Simulation summary

| Crystal | Symmetry | Case | Method | Remark | Result |
|---|---|---|---|---|---|
| the gas-phase reaction PdCp2 + H2O → PdCp(OH) + CpH | - | - | PBE0-D3(BJ) | not checked against measurements; the saddle lies below the separated products; a ground state's spin is unsure; the barrier from the reactants' complex may be much higher | activation enthalpy at 298 K (one step, from separated reactants) 109.0 kJ/mol; activation entropy at 298 K and 1 bar (one step, from separated reactants) -134 J/(mol K) |
| gas-phase dissociative electron attachment e⁻ + Nb(O)Me2 → Nb(O)Me + CH3⁻ | - | - | B2GP-PLYP-D3(BJ)//ωB97X-D3(BJ) | not checked against measurements | thermochemical threshold energy at 0 K 3.02 eV |
| bare, unpassivated (001) surface of the C54 polymorph of TiSi$_2$ | - | F atom (bonded to C, and to Ti of the surface) of intact adsorbed hexafluoroacetylacetone (enol), adsorbed at an areal density of 0.64/nm² | RPBE ΔSCF on r2SCAN+rVV10 geometries | not checked against measurements; the thin slab distorts; the surface is metastable, as it has a lower form | core-level F 1s binding-energy shift (relative to F bonded to C in gaseous Hhfac, 1.34 Å from its heavy neighbour, after adding the adsorbate-free surface's work function) -2.46 eV |
| cubic molybdenum | Im$\bar{3}$m, #229 | free-standing 1.1 nm thick (100) film, 7-layer slab at 300 K, current in the [001] direction | RPBE on rescaled r2SCAN geometries | not checked against measurements; functionals differ widely on its moments | ballistic conductance per width 14.9 G₀/nm; ballistic conductance per cross-sectional area 1.04 ×10¹⁵ S/m²; ratio to the bulk's ballistic conductance per area 0.834; ratio to the bulk's conductivity (at the same constant relaxation time) 0.442 |
| gas-phase bond fission of HfOI$_2$ yielding HfI$_2$ + O | - | - | ωB97M-V//ωB97X-D3(BJ) | not checked against measurements; spin-contaminated | bond dissociation energy at 0 K 7.32 eV |
| adsorbed Ti(CH$_3$CH(CH$_3$)O) on TiN(100) with mixed N/Ti termination | - | - | r2SCAN+rVV10//rev-vdW-DF2 | the same calculation in rev-vdW-DF2 missed its lab check | formation energy (against Ti(s), CH4(g), H2O(g) and H2(g)) 1.77 eV |
| gas-phase reaction Hf(CH3O)3Cp + HOSiH2OSiH2OH → Hf(OSiH2OSiH2OH)(CH3O)2Cp + CH3OH | - | second reactant: a molecular model of a pair of neighbouring silanols; surface modeled: silica | ωB97X-D3(BJ) | - | activation entropy at 298 K and 1 bar (from separated reactants, singlet path) -239.6 J/(mol K); zero-point contribution to the activation enthalpy (from separated reactants, singlet path) 0.4 kJ/mol |
| gaseous Hdmpd | - | name: 2,4-dimethyl-1,3-pentadiene | ωB97M-V//ωB97X-D3(BJ) | - | vertical ionization energy 8.33 eV; adiabatic ionization energy 7.82 eV |
| bare, unpassivated amorphous InGaZnO$_4$ | - | surface Ga atom (bonded to 4 O, and to Cl of the adsorbate; 1.9 Å below the adsorbate-free surface's top heavy atom) beside intact adsorbed BCl3, adsorbed at an areal density of 0.86/nm² | PBEsol ΔSCF on r2SCAN+rVV10 geometries | its lab check passed, but had no case like this; one small patch, and a learned potential made the glass; partly dissociated, with a bond stretched by over 18%; at best metastable, as a reacted form is lower | core-level Ga 2p3/2 binding-energy shift (relative to the substrate's own line) 0.58 eV |
| polar Pca2₁ phase of ZrO$_2$ with 3.12 cat.% La and F on 1.56% of anion sites | - | 0 GPa, one Zr$_{31}$LaO$_{63}$F quasirandom supercell, spatially uniform +P to −P switching, tetragonal pathway | r2SCAN+rVV10 | - | volume per cation site (at the transition state) 34.37 Å³; computed band gap (at the transition state) 4.7 eV |
| amorphous indium gallium zinc oxide with an atomic ratio of In:Ga:Zn = 1:1:2 | - | O atom (bonded to 1 In and 3 Zn; 3.03 Å from the defect) at an O vacancy (charge +2; the missing O was bonded to 1 In and 2 Ga; nearest metals In at 2.2 Å, Ga at 3.0 Å, Ga at 3.0 Å, Zn at 3.1 Å and Ga at 3.4 Å) | LAK on r2SCAN geometries | such values missed their lab check; a learned potential made the glass | quadrupole coupling C_Q of ¹⁷O -1.58 MHz |
| a-HfO$_2$ (6.7 OH/nm²) | - | reaction [C4H9O3P]H* + HfCp(NMe2)3 → [C4H9O3P]Hf(C5H5)(NMe2)2* + HNMe2 (HfCp(NMe2)3 = (cyclopentadienyl)tris(dimethylamido)hafnium) at a full inhibitor layer of butylphosphonic acid (bound by BuPO3H2 + OH* → PC4H10O3* + H2O; 3.3 per nm²), less one molecule per cell,, 1.19 nm² slab cell, gas phase at 10 Pa | transition-state theory on r2SCAN+rVV10 | not checked against measurements; from a constrained structure, not a true saddle; one patch of a glass that a learned potential made; with estimated vibrations | log10 of the net rate per site in s⁻¹, ignoring competing reactions (150 °C) 1.5; log10 of the net rate per site in s⁻¹, ignoring competing reactions (250 °C) -0.2; log10 of the net rate per site in s⁻¹, ignoring competing reactions (350 °C) -1.3 |
| the gas-phase oxygen transfer Ru(C2H5)Cp(CO) + N2O → RuO(C2H5)Cp(CO) + N2 | - | - | transition-state theory with Eckart tunneling on r2SCAN-D4//ωB97X-D3(BJ) | the same calculation in ωB97M-V missed its lab check on rates; needs a change of spin, so may be far slower | log10 of the rate constant in cm³ molecule⁻¹ s⁻¹ (100 °C, singlet path, high-pressure limit) -25.6; log10 of the rate constant in cm³ molecule⁻¹ s⁻¹ (200 °C, singlet path, high-pressure limit) -23.0; log10 of the rate constant in cm³ molecule⁻¹ s⁻¹ (300 °C, singlet path, high-pressure limit) -21.2; log10 of the rate constant in cm³ molecule⁻¹ s⁻¹ (400 °C, singlet path, high-pressure limit) -20.0 |
| amorphous indium gallium zinc oxide with an atomic ratio of In:Ga:Zn = 10:1:1 | - | In atom (bonded to 5 O; 3.42 Å from the defect) at an O vacancy (charge +2; the missing O was bonded to 3 In; nearest metals In at 1.7 Å, In at 2.3 Å, In at 2.4 Å, In at 3.1 Å and In at 3.3 Å) | r2SCAN meta-GGA | not checked against measurements; a learned potential made the glass; includes a lasting rearrangement of the glass; without the cell's charged background, about 0.2 eV higher per unit of positive charge; with the core hole its sign may differ | initial-state In 1s binding-energy shift (relative to its element's mean in the defect-free film) 0.13 eV; initial-state In 1s binding-energy shift (relative to the same atom without the defect) -0.09 eV |
| amorphous indium gallium zinc oxide with an atomic ratio of In:Ga:Zn = 1:3:2 | - | O atom (bonded to 1 In and 2 Ga at 1.84 to 2.13 Å), defect-free, melt-quenched sample 4 | r2SCAN with semicore states | such values missed their lab check; a learned potential made the glass | quadrupole coupling C_Q of ¹⁷O 5.28 MHz |
| CH$_2$C(N)CH$_2$O(ads) → CH$_2$C(N)CHO(ads) + H(ads) on the Cu(111) surface | - | - | r2SCAN+rVV10//rev-vdW-DF2 | the same calculation in rev-vdW-DF2 missed its lab check | activation barrier from the adsorbed reactant 1.03 eV |
| cubic beryllium selenide | F$\bar{4}$3m, #216 | inclusion of four hexagonally stacked layers on (111), both interfaces combined, period 57 Å | HSE06 on r2SCAN geometries | not checked against measurements | computed band gap without the fault 3.487 eV |
| pre-reactive complex in the gas-phase reaction of HfCl$_4$ with SiH$_3$OH to give Hf(OSiH$_3$)Cl$_3$ and HCl | - | singlet; second reactant: a molecular model of a lone silanol, in its smallest model; surface modeled: silica | ωB97M-V//ωB97X-D3(BJ) | not checked against measurements | enthalpy at 298 K relative to the separated reactants -69.7 kJ/mol |
| a-SiO$_2$ (4.1 OH/nm²) | - | C atom (in C4H10O2Si; bonded to 2 H, O and C; one of 2 alike) of the adsorbed product of the step O-H* + O-Si(OEt)3* → (O)2Si(OEt)2* + EtOH (earlier: Si(OEt)4 binds at O-H and loses OEt as EtOH), adsorbed at an areal density of 0.69/nm² | HSE06 ΔSCF on r2SCAN+rVV10 geometries | its lab check passed, but had no case like this; one small patch, and a learned potential made the glass; the surface is metastable, as it has a lower form; the product may have lower forms | core-level C 1s binding energy (from the vacuum level of the adsorbate-free surface, calibrated to one measured line) 292.27 eV |
| the gas-phase dissociation GeMe3(SiH3)⁺ → GeMe3 + SiH3⁺ | - | - | ωB97M-V//ωB97X-D3(BJ) | not checked against measurements | dissociation energy at 0 K 2.61 eV |
| B3 aluminum arsenide | - | H interstitial defect, charge +1, Cs but nearly C3v symmetry, local vibrational mode: the 4th highest of 6, in a phonon gap | r2SCAN meta-GGA | - | share of the mode's kinetic energy (on the defect's H) 0.40; share of the mode's kinetic energy (on an Al 1.82 Å from the defect's H) 0.27; share of the mode's kinetic energy (on an As 1.54 Å from the defect's H) 0.09; share of the mode's kinetic energy (on a nearby Al, the higher in share of 2 such) 0.03; share of the mode's kinetic energy (on a nearby Al, the lower in share of 2 such) 0.03; angle of the motion from a ⟨110⟩ direction (for the defect's H) 11 degrees |
| gas-phase reaction Ag(OEt) → Ag + OEt | - | - | a collision-limit estimate on ωB97M(2)//PBE0-D3(BJ) | not checked against measurements | log10 of an upper bound on the high-pressure rate constant in s⁻¹ (200 °C) -3.7; log10 of an upper bound on the high-pressure rate constant in s⁻¹ (300 °C) -0.2; log10 of an upper bound on the high-pressure rate constant in s⁻¹ (400 °C) 2.3 |
| the reaction HF* → F* + H* on Ru(0001) precovered with 9.8 O per nm² | - | 1.02 nm² cell | harmonic transition-state theory on r2SCAN+rVV10//rev-vdW-DF2 | the same calculation in rev-vdW-DF2 missed its lab check on clean surfaces' barriers | log10 of the forward rate constant in s⁻¹ (200 °C) 3.7; log10 of the forward rate constant in s⁻¹ (300 °C) 5.3; log10 of the forward rate constant in s⁻¹ (400 °C) 6.5; log10 of the backward rate constant in s⁻¹ (300 °C, per site at unit coverages) 6.7; log10 of the reaction probability per collision from the gas (300 °C, if the layer doesn't block it) -4.3 |
| the gas-phase dissociative ionization e⁻ + CF2=CH → C2HF⁺ + F + 2 e⁻ | - | parent molecule: 2,2-difluorovinyl radical | r2SCAN-D4//ωB97X-D3(BJ) | not checked against measurements | thermochemical threshold energy at 0 K 13.92 eV |
| bare W(110) | - | C atom (bonded to 3 H and Si; one of 2 alike) of intact adsorbed SiMe2(NMe2)2, coverage 0.88 per nm² | r2SCAN ΔSCF on r2SCAN+rVV10 geometries | its lab check passed, but had no case like this; at best metastable, as a reacted form is lower | core-level C 1s binding energy (from the Fermi level, calibrated to one measured line) 284.63 eV |
| Si(100)-(2×1), with one OH and one H on each dimer, and every OH on the same side of the row | - | C atom (in C4H8O; bonded to 3 H and C) of reacted butanal (inserted into a surface Si-Si bond), coverage 0.85 per nm² | r2SCAN ΔSCF on r2SCAN+rVV10 geometries | not checked against measurements; other products may be lower | core-level C 1s binding-energy shift (relative to C bonded to 3 H and C in gaseous butanal) -1.33 eV; initial-state part of the C 1s shift (relative to C bonded to 3 H and C in gaseous butanal) -0.12 eV; final-state (screening) part of the C 1s shift (relative to C bonded to 3 H and C in gaseous butanal) -1.21 eV |
| asymmetric 27.8° grain boundary (2 -8 7)/(-10 4 1) (Σ13) in fluorite PtAl2 | - | - | PBEsol + Landauer transport | the same calculation in r2SCAN missed its lab check on pure metals' clean boundaries; may depend on the cell's size; may not be converged | specific resistance 0.934 fΩ m²; mean electron reflection probability (incident from the (2 -8 7) grain) 45.5 %; mean electron reflection probability (incident from the (-10 4 1) grain) 46.3 %; Landauer conductance per area 0.4914 ×10¹⁵ S/m² |
| gas-phase dissociative ionization e⁻ + Me-amd → CH3NCNCH3⁺ + CH3 + 2 e⁻ | - | parent molecule: the neutral radical of the N,N'-dimethylacetamidinato ligand | PBE0-D3(BJ)//ωB97X-D3(BJ) | not checked against measurements | thermochemical threshold energy at 0 K 9.74 eV |
| Al(N(CH$_3$)$_2$)2Cl* → Al(N(CH$_3$)$_2$)2* + Cl* on the Al/Rh-terminated RhAl(110) surface | - | - | optB88-vdW//rev-vdW-DF2 | this method puts whole depositions too far uphill | reaction energy (each species adsorbed separately) 0.31 eV |
| clean α-Fe$_2$O$_3$(01$\bar{1}$2) surface | - | reaction Fe* + 3 Hacac(g) → Fe vacancy holding 3 H + Fe(acac)3(g) at a top Fe atom (originally bonded to 5 O), surface area of 1.35 nm² per cell | r2SCAN+rVV10 | this method missed its lab check on which materials etch; another spin state is close in energy | overall reaction energy per atom removed -1.55 eV |
| cubic ruthenium aluminide | Pm$\bar{3}$m, #221 | (1 1 0) surface plane, reconstruction not included | DFT (PBEsol) | not checked against measurements | work function 4.8 eV |
| non-crystalline In$_2$O$_3$ | - | O atom (bonded to 3 In; 2.60 Å from the defect) at interstitial H (charge -1; as H on metal; nearest metals In at 1.9 Å, In at 2.0 Å, In at 2.9 Å, In at 3.1 Å and In at 3.1 Å) | r2SCAN meta-GGA | such values missed their lab check; a learned potential made the glass; usually not the lowest form at this charge | quadrupole coupling C_Q of ¹⁷O 5.85 MHz; field-gradient asymmetry η 0.51 |